When Mn5Al2Si3 (space group Cmmm) is calculated with DFT-r2SCAN, the net magnetic moment is 0.00 μB per atom.